Crystal & Symmetry & Case & Functional & Remark & Result \\
\hline
Cu$_2$GaBSe$_2$S$_2$ & Ama2, No. 40 & - & HSEsol & - & calculated band gap 0.5 eV \\
SrCaInN & Cmcm, No. 63 & (001) surface plane, 14.8 Å thick film & DFT-HSE06 & - & work function 3.2 eV \\
PdPtSi2S6 & Cm & - & DFT-HSE06 & - & onset of strong absorption (10 per μm) 3.190 eV; reflectance at 589 nm 21.77 %; refractive index at 589 nm 2.750; extinction coefficient at 589 nm 0.000; refractive index at 193 nm 2.473; extinction coefficient at 193 nm 1.097 \\
InSbSe$_3$ & - & 2D slab & mTASK & doubtful & ionization energy 5.4 eV \\
W₂ReS₃Se₃ & Cm & ultrathin sheet, 1-layer & rVV10 & - & density of states within about 0.2 eV of the Fermi level 0.576 states/eV per atom \\
Mn$_3$TeO$_8$ & C2/m, No. 12 & - & r2SCAN+rVV10 & not the ground state; doubtful: the cell may not be fully relaxed & lattice constant a 9.197 Å; lattice constant b 5.897 Å; lattice constant c 4.593 Å; β of the conventional cell 92.82 ° \\
Ti₂Ni₂AlBi & I4̄2d & (110) face, 8.3 Å slab & DFT (LDA) & - & work function 4.3 eV \\
ordered In$_{0.8}$Ga$_{0.2}$As$_{0.8}$Sb$_{0.2}$ & Cm, No. 8 & neutral As vacancy (site 2 of 4), cell size N$_{atoms}$ = 30 & DFT-PBEsol & - & calculated gap between filled and empty levels 0.000 eV \\
Ti$_2$ZnAl & P4/mmm, No. 123 & (110) surface plane, 9.9 Å thick film & DFT-HSE06 & doubtful: it includes the strain energy of another functional's geometry & surface energy 1.9 J/m2 \\
BeZn2Se2Te & P3m1 & (11-20) surface, 6.0 Å film & r2SCAN+D3(BJ) & - & calculated smallest direct gap 2.472 eV \\
RbLi₂F₃ & Immm & (100) face, 5.8 Å slab & DFT-HSE06 & - & calculated smallest direct gap 7.429 eV \\
Mg$_2$MnAu$_9$ & P4/mmm, No. 123 & neutral Mg on the Au site (site 1 of 4), pure-element reservoirs, 24-atom supercell & DFT-HSE06 & doubtful: it includes the strain energy of another functional's geometry & defect formation energy -0.6 eV \\
ZrMo$_3$S$_5$Te$_3$ & P3m1, No. 156 & neutral S interstitial, cell size N$_{atoms}$ = 36 & DFT (LDA) & - & density of states within about 0.4 eV of the Fermi level 0.277 states/eV per atom; largest spin moment on one atom 0.000 μB \\
MgPt$_2$Zn$_2$Ga$_2$ & R$\bar{3}$m, No. 166 & (11$\bar{2}$0) surface plane, 10.8 Å thick film & r2SCAN+D3(BJ)-ATM & doubtful: it includes the strain energy of another functional's geometry & surface energy 1.4 J/m2 \\
ordered Ba$_{0.5}$Ca$_{0.5}$Au & P4/mmm, No. 123 & (110) surface plane, 10.6 Å thick film & DFT-HSE06 & - & work function 2.5 eV \\
AgSn$_4$Sb$_5$ & I4/mmm, No. 139 & neutral Sb vacancy (next to 4 Ag and 2 Sn), pure-element reservoirs, 50-atom supercell & DFT-PBEsol & - & defect formation energy 0.3 eV \\
In$_3$Bi$_3$Se$_8$ & R$\bar{3}$m, No. 166 & substitutional Si impurity at the Bi site, site fraction 1/6 & DFT-r2SCAN & - & substitution energy 0.9 eV \\
Ta$_4$SnC$_2$As & P$\bar{6}$m2, No. 187 & (11$\bar{2}$0) surface plane, 8.1 Å thick film & DFT-PBEsol & - & calculated band gap 0.0 eV \\
InAl$_2$Sb$_3$ & C2, No. 5 & (100) surface plane, 20.0 Å thick film & MS-PBEl & doubtful: it includes the strain energy of another functional's geometry & surface energy 0.5 J/m2 \\
Cu$_2$ZnSnS$_4$ & I$\bar{4}$, No. 82 & substitutional Rh impurity at the Zn site, site fraction 1/4 & DFT-r2SCAN & doubtful & net spin moment of the cell 0.333 μB; largest spin moment on one atom 0.212 μB \\
Mg2ZnO3 & Cmc21 & (100) surface, 9.8 Å film & HSEsol & - & calculated band gap 4.1 eV \\
BaSrPt & F$\bar{4}$3m, No. 216 & (110) surface plane, 15.8 Å thick film & r2SCAN+SOC & doubtful: it includes the strain energy of another functional's geometry & surface energy 0.5 J/m2 \\
orthorhombic InS & Pnnm & Pd substituting for In, 1 in 16 & PBEsol+DMFT & - & largest lasting moment of a d shell in the paramagnet 0.193 μB; largest instantaneous moment of a d shell 0.817 μB \\
Nb$_3$B$_2$ & P4/mbm, No. 127 & substitutional In impurity at the Nb site (6-fold site), site fraction 1/18 & DFT-r2SCAN & - & density of states within about 0.4 eV of the Fermi level 0.338 states/eV per atom \\
YNi2Ge & P63/mmc & (10-10) surface, 7.0 Å film & HSEsol & - & density of states within about 0.2 eV of the Fermi level 0.483 states/eV per atom \\
Cu$_2$GeS$_3$ & Imm2, No. 44 & (010) surface plane, 5.5 Å thick film & DFT-HSE06 & - & ionization energy 5.5 eV \\
Ag$_7$In$_3$ & C2/m, No. 12 & (100) surface plane, 21.9 Å thick film & DFT-r2SCAN & - & surface energy 0.8 J/m2 \\
CaLaPd$_2$As$_2$ & P$\bar{3}$m1, No. 164 & (11$\bar{2}$0) surface plane, 4.3 Å thick film & DFT-HSE06 & - & work function 4.1 eV \\
NbSiSb & P4/nmm, No. 129 & - & PBEsol+DMFT & - & largest lasting moment of a d shell in the paramagnet 0.000 μB; largest instantaneous moment of a d shell 1.714 μB; mass enhancement of the quasiparticles 1.066 \\
ordered Cd$_{0.5}$Hg$_{0.25}$Zn$_{0.25}$S & Pm, No. 6 & substitutional Cu impurity at the Hg site, site fraction 1/4 & r2SCAN+D3(BJ)-ATM & doubtful: it includes the strain energy of another functional's geometry & substitution energy 0.4 eV \\
Pd8As2P & P-1 & neutral Pd vacancy (11-fold site), 33-atom cell, from the pure elements & rev-vdW-DF2 & doubtful: it includes the strain energy of another functional's geometry & defect formation energy 0.4 eV \\
SrLa$_2$AlO & P4/mmm, No. 123 & neutral La interstitial, cell size N$_{atoms}$ = 30 & DFT-r2SCAN & - & largest shift of a host atom 1.007 Å \\